crystal  symmetry  lab value  functional  remark  result
cubic NaCl(100)/tetragonal AgIn5Se8(001), fit 2  -  -  r2SCAN+rVV10  -  work of separation 0.235 J/m²; shortest distance across 2.78 Å; interface dipole -0.312 eV
orthorhombic Ba2CuO3  Immm  -  r2SCAN+U  -  density 6.27 g/cm³; energy above competing phases -24 meV/atom
hexagonal CuAlO2(11-20) on orthorhombic AlGaN2(100) [wurtzite (11-20)]  -  -  r2SCAN+rVV10 with HSE06 band edges  -  valence offset (film less substrate) 0.816 eV; conduction offset (film less substrate) -0.0698 eV
a-LaScO3 on 4H-SiC  -  -  DFT (r2SCAN)  a learned potential made the glass  insulator density 5.05 g/cm³; insulator's optical permittivity 4.16
SrCdSbF  P4/nmm  -  derived from HSE06 and from an estimate of the branch point (r2SCAN+rVV10)  -  shifted height of the branch point above the valence-band top -0.29 eV
tetragonal BaHI(001)/trigonal SiO2(10-11), fit 2  -  -  r2SCAN+rVV10  -  shortest distance across 2.46 Å
P-3m1 HfSe2(0001) on F-43m BN(110)  -  -  r2SCAN+rVV10 with HSE06 band edges  -  valence offset (film less substrate) 2.32 eV; conduction offset (film less substrate) -2.47 eV
orthorhombic Hf3AlN(001)/hexagonal GaN(0001)B, fit 4  -  -  r2SCAN+rVV10  -  shortest distance across 2.09 Å; interface dipole -1.43 eV
tetragonal Zr3P (310) surface  I-4  -  DFT (r2SCAN)  -  surface energy 1.84 J/m2
GaSe(0001) (P-6m2)/orthorhombic BaPdS2(010), fit 2  -  -  r2SCAN+rVV10  -  work of separation 0.311 J/m²; shortest distance across 3.33 Å; interface dipole 0.582 eV
rhombohedral BiMgZnInO6  R3  -  DFT (r2SCAN)  -  calculated band gap 1.16 eV
cubic GaAs(110) on cubic HfO2(110)  -  the interface of GaAs with HfO2: valence band offset 2.59 eV (GaAs's edge is the higher, film, HR-XPS core-level); the interface of HfO2 with GaAs: conduction band offset 1.9 eV (in size)  r2SCAN+rVV10 with HSE06 band edges  -  valence offset (film less substrate) 3.17 eV; conduction offset (film less substrate) -0.960 eV
Fm-3m DyH2(111) on P-3m1 MgO2H2(0001)  -  -  r2SCAN+rVV10 with HSE06 band edges  this method failed a lab check: a barrier's change between two metals on one substrate; 4f levels left out  electron barrier 2.77 eV; hole barrier 3.77 eV
ZnS(001) contacted by Zr5Si3  -  -  r2SCAN with HSE06 band edges  this method failed a lab check: a barrier's change between two contacts on one III–V crystal; this method failed a lab check: a barrier's change between two nitrides or other such compounds on Si or Ge  electron barrier 1.19 eV; hole barrier 2.17 eV
cubic BaF2(111)/trigonal Ge2Sb2Te5(0001)  -  -  r2SCAN+rVV10  -  work of separation 0.298 J/m²; shortest distance across 3.48 Å; interface dipole -0.214 eV
rhombohedral YOF(0001)/hexagonal WS2(0001)  -  -  r2SCAN+rVV10  -  work of separation 0.276 J/m²; shortest distance across 3.00 Å; interface dipole 0.0278 eV